Computed values

When monoclinic AuCuAlInTe4 (C2) is calculated with LDA (remark: doubtful: it includes the strain energy of another functional's geometry), the ΔE_mix vs. I-4 AuCuIn2Te4 and I-4 AuCuAl2Te4 is 5.930 meV/atom.